Simulation summary

According to LC-ωPBE-D3(BJ)/SMD//B3LYP-D4, OH⁻-induced splitting of SiH2(GeH3)-GeH3 (SiGe model cluster) at its Si–Ge bond under aqueous conditions (cluster-continuum, 1 added explicit waters, etchant at 1 M, addition–elimination via an adduct) (remark: this method missed its lab check; with so few waters the barrier may be far off; ωB97M-V's barriers for Ge and SiGe are far above those from measured etch rates) has a Gibbs energy barrier at 25 °C (largest rise from the reactants or any minimum reached first) of 44.7 kJ/mol and a log10 of the Eyring rate per bond in s⁻¹ (25 °C, 1 mol/L of etchant) of 5.0.
According to r2SCAN meta-GGA, Mg in bcc W at the Σ = 3 symmetric tilt boundary, GB plane (111), rotation axis [1-10] (most stable interstitial site, solute coverage of 1 atom per 0.70 nm²) (remark: this method missed its lab check) has a segregation energy from a substitutional site in bulk W (negative if bound) of 0.45 eV.
According to r2SCAN meta-GGA, an added Hf atom in a-Cu50Ta50 (seeded in the largest open-volume sites and relaxed, site-averaged) (remark: not checked against measurements; a learned potential made the glass; some hops end in hardly any well) has a solution energy at the easiest hop's saddle (against bulk Hf) of 1.83 eV.
According to r²SCAN on HSE06 geometries, the Au_Ga defect in wurtzite GaN in #186 (charge -1, spin 1/2, about C3v symmetry, nucleus: Ga with 4 N at 1.92 to 1.96 Å, 3.21 Å from the atom with the most spin, mean of 3 alike) (remark: the isotropic part lacks core polarization; in a test radical the isotropic part was over 25% off the all-electron value) has an isotropic ⁶⁹Ga hyperfine coupling a of -49.3 MHz and an axial ⁶⁹Ga hyperfine coupling b (A∥ = a + 2b) of 1.12 MHz.
According to DD-PBE0 on HSE06 geometries, a nearest-neighbor V_O–N_O pair in hexagonal La2O3 in #164 (charge 0, spin 1/2, on the O site with 6 La at a mean 2.73 Å and the O site with 4 La at a mean 2.39 Å, about Cs symmetry, nucleus: La with 1 N at 2.33 Å and 5 O at 2.33 to 2.84 Å, 4.09 Å from the atom with the most spin, mean of 2 alike) has a net spin on the atom (in its Voronoi cell) of 0.115 electrons.
At the DD-PBE0 on HSE06 geometries level, N on O's site next to Y on Zr's site in HfZrO4 in Pc (polar orthorhombic phase, Hf and Zr in alternate (001) planes, charge +1, spin 1/2, on the O site with 2 Hf and 1 Zr at a mean 2.11 Å, about C1 symmetry, nucleus: Zr with 7 O at 1.99 to 2.26 Å, 2.99 Å from the atom with the most spin) shows a quadrupole coupling eQVzz/h of ⁹¹Zr of -34.9 MHz and a net spin on the atom (in its Voronoi cell) of 0.003 electrons.
According to HSE06 hybrid DFT, hydrogen interstitial close to the amorphous HfO2/amorphous SiO2 interface (d = 4.0 Å from interface 1 into a-HfO2, bonding: 1 O (q = +2), 3 Hf (q = -1), E_F = VBM of a-HfO2, reference: molecular H2) (remark: one site in one model; the H stays a proton, with its electrons on the stack's own atoms; not checked against measurements) has a formation energy (charge 0) of 2.32 eV.
According to DD-RSH-CAM, the Pb_Ca defect in cubic CaF2 (remark: spin-orbit coupling matters here, and is left out; the host's gap may be too wide) has a transition level above valence band (+2/0) of 5.52 eV, a transition level below conduction band (+2/0) of 7.82 eV, a transition level above valence band (0/-2) of 11.20 eV, a transition level below conduction band (0/-2) of 2.15 eV, a transition level above valence band (-2/-3) of 11.44 eV and a transition level below conduction band (-2/-3) of 1.91 eV.
At the transition-state theory with Eckart tunneling on PBE0-D3(BJ)//ωB97X-D3(BJ) level, the protonolysis reaction Rh(CH2CHCH2)(CO)2(g) + PH3(g) → Rh(PH2)(CO)2(g) + CH3CHCH2(g) (remark: the same calculation in ωB97M-V missed its lab check on rates) shows a log10 of the rate constant in cm³ molecule⁻¹ s⁻¹ (100 °C, high-pressure limit) of -24.6, a log10 of the rate constant in cm³ molecule⁻¹ s⁻¹ (200 °C, high-pressure limit) of -22.3, a log10 of the rate constant in cm³ molecule⁻¹ s⁻¹ (300 °C, high-pressure limit) of -20.7 and a log10 of the rate constant in cm³ molecule⁻¹ s⁻¹ (400 °C, high-pressure limit) of -19.6.
According to r²SCAN+rVV10, lone lead atom on a free-standing one-layer 1T-ZrS2 membrane with one missing S atom in the top face (saddle-point geometry for through-sheet diffusion) has a height above the sheet's mid-plane of -2.11 Å, a Bader charge of Pb of 0.47 e, a Hirshfeld moment of Pb of 0.00 μB, a net spin moment of 2 μB, a shortest Pb-S distance of 2.74 Å and a shortest Pb-Zr distance of 3.18 Å.
At the r²SCAN+rVV10 on rescaled r²SCAN geometries level, interstitial F in Re in P63/mmc (most stable site, F next to 4 Re, F taken from F2 gas) (remark: not checked against measurements) shows a solution energy (without zero-point energy) of 1.74 eV and a solution energy (with zero-point energy from r2SCAN) of 1.80 eV.
At the r²SCAN ΔSCF on r²SCAN+rVV10 geometries level, a surface Hf atom (bonded to 5 O and F, and to O of the adsorbate; 3.3 Å below the adsorbate-free surface's top heavy atom) beside intact adsorbed acetylacetone (enol) on F/a-HfO2 at 6.7 F atoms nm⁻² (surface concentration Γ = 0.84 nm⁻²) (remark: its lab check passed, but had no case like this; one small patch, and a learned potential made the glass; the surface is metastable, as it has a lower form; its calibration, in a metal, may not carry over; less sure for a transition metal in a compound) shows a core-level Hf 4f7/2 binding energy (from the vacuum level of the adsorbate-free surface, calibrated to one measured line) of 22.57 eV.
At the r²SCAN+rVV10 level, polar o-HfO2 with 6.25% of the cations replaced by Gd and 1.56% of the O sites left vacant as compensation ((111) epitaxial film, biaxial strain of 0%, alloy modelled by one Hf30Gd2O63 SQS, spatially uniform switching via a tetragonal structure) (remark: not checked against measurements; the tetragonal structure is distorted) shows a switching barrier of 59.3 meV per formula unit, an energy of the reversed state relative to the start, with the dopants left in place of 24.0 meV per formula unit, a spontaneous polarization (half the charge switched along c) of 49.1 μC/cm² and a spontaneous polarization (normal to the film) of 28.6 μC/cm².
According to DD-r²SCAN, the Zn_Ga defect in beta-Ga2O3 in #12 (Ga site, CN = 4 (O), d_avg = 1.84 Å, M = 2 μB (q = +1), 1 μB (q = 0), metastable at q = 0) (remark: such values missed their lab check) has a vertical emission energy if radiative (electron capture at charge +1) of 2.67 eV and a vertical photoionization energy (electron release from charge 0) of 5.30 eV.
At the r2SCAN meta-GGA level, an O atom (bonded to 3 In at 2.09 to 2.11 Å) in amorphous In-Zn oxide (In:Zn = 5:1) (defect-free, quenched sample 6) (remark: such values missed their lab check; a learned potential made the glass) shows a quadrupole coupling C_Q of ¹⁷O of 3.77 MHz and a field-gradient asymmetry η of 0.82.
According to r²SCAN ΔSCF on r²SCAN+rVV10 geometries, a surface O atom (bonded to H and Zn, and to Sn of the adsorbate; donating an H bond to O; 0.6 Å above the adsorbate-free surface's top heavy atom) beside the adsorbed product of the step O-H* + SnBr4 → O-SnBr3* + HBr on hydroxyl-terminated wurtzite ZnO(0001) with bridging OH at a surface density of 5.6 nm⁻² (surface concentration Γ = 0.92 nm⁻²) (remark: its lab check passed, but had no case like this; the slab has an unscreened polarization field; the product may have lower forms) has a final-state (screening) part of the O 1s shift (relative to the substrate's own line) of 0.60 eV.
At the PBEsol ΔSCF on r²SCAN+rVV10 geometries level, an O atom (in CH3O; bonded to C, and to Ta of the surface) of reacted SiMe3(OMe) (split into C3H9Si (on N) and CH3O (on Ta)) on distorted, bare (100) slab of cubic TaN (surface concentration Γ = 0.65 nm⁻²) (remark: not checked against measurements; the thin slab distorts; the surface is metastable, as it has a lower form; the slab is probably too thin, so it may be 0.4 eV off; other products may be lower) shows a core-level O 1s binding-energy shift (relative to O bonded to C and Si in gaseous SiMe3(OMe), after adding the adsorbate-free surface's work function) of -2.58 eV.
At the r2SCAN meta-GGA level, the 11 non-hydroxyl O atoms (those within 4 Å of the defect) at interstitial H (charge -1; as a hydroxyl; nearest metals Zn at 2.5 Å, Zn at 2.6 Å, Zn at 2.6 Å, In at 2.7 Å and In at 2.8 Å) in indium zinc oxide (amorphous, 2 In per 1 Zn) (remark: not checked against measurements; a learned potential made the glass; it may ionize in a larger cell; metals trap two of the electrons, and in HSE06 such forms are almost never as stable as charge +1; without the cell's charged background, about 0.2 eV higher per unit of positive charge) shows a mean initial-state O 1s binding-energy shift (relative to the same atoms without the defect) of -0.10 eV.
At the ωB97X-D3(BJ) level, gaseous GeCl3OC(CH3)(O) shows a dipole moment of 2.49 D.
According to r²SCAN+rVV10, the etch step ClF3(g) → ClF2 (near the surface, with no covalent bond to it) + F (on 3 Mo), where the ClF2 is held as an anion (ClF3 breaking its Cl-F bond) on monolayer MoS2 with one in 16 top-layer S atoms missing (1.40 nm² supercell) has a change in the cell's outward dipole (with the products adsorbed, from the surface before the step) of -1.06 e Å.
At the PBE0-D3(BJ)/SMD//B3LYP-D4 level, HF-induced cleavage of the Si-C bond of Si(OH)3-CH2F in water (cluster model of an as-deposited or plasma-treated low-k film) (associative attack at 1 molar etchant, with 3 more water molecules included explicitly) (remark: this method missed its lab check; the change with temperature is unreliable) shows a log10 of the Eyring rate per bond in s⁻¹ (80 °C, 1 mol/L of etchant) of -10.6.
According to ωB97M-V/C-PCM//B3LYP-D4, the oxidative attack of Br2 on the Ga–N bond of the GaCl2(H2O)–NH2 cluster model of GaN in water (3 additional explicit water molecules, 1 M etchant, stepwise oxidation) (remark: this method missed its lab check; the change with temperature is unreliable; a lower path may exist; rough, as its top isn't a saddle; the metal has fewer neighbors than in many solids, so may react far more easily than its film; the metal may hold too few waters; ωB97M-V's barriers on metals are below measured ones) has a log10 of the Eyring rate per bond in s⁻¹ (80 °C, 1 mol/L of etchant) of -1.0.
At the r2SCAN meta-GGA level, an O atom (bonded to 3 Ga; 1.66 Å from the defect) at an O vacancy with two H 4.0 and 5.8 Å away (charge +2; as one H on metal and a hydroxyl; the missing O was bonded to 3 Ga; the metals nearest to the vacant site are Ga at 2.1 Å, Ga at 2.2 Å, Ga at 2.6 Å, Ga at 2.8 Å and Ga at 3.0 Å) in indium gallium oxide (amorphous, 1 In per 5 Ga) (remark: not checked against measurements; a learned potential made the glass; includes a lasting rearrangement of the glass; without the cell's charged background, about 0.2 eV higher per unit of positive charge; with the core hole its sign may differ) shows an initial-state O 1s binding-energy shift (relative to its element's mean in the defect-free film) of 0.09 eV and an initial-state O 1s binding-energy shift (relative to the same atom without the defect) of 0.04 eV.
According to RPBE on rescaled r²SCAN geometries, interstitial B in Ni2Si in Pnma (under 1 bar each of B2H6 and H2, if no compound forms) (remark: not checked against measurements) has a log10 of the solubility in B atoms per host atom (100 °C) of -21.1, a log10 of the solubility in B atoms per host atom (400 °C) of -9.5 and a log10 of the solubility in B atoms per host atom (800 °C) of -3.9.